Calculated properties

Task: estimate the RPBE//rev-vdW-DF2 result for CH3CH2OH* dissociation to CH3CH2O* and H* on the PhEt-covered Ru(0001) surface (1.3 PhEt/nm²) (1.59 nm² cell, PhEt: ethylbenzene) (remark: not checked against measurements).
Answer: ΔE_rxn (species adsorbed separately) -0.50 eV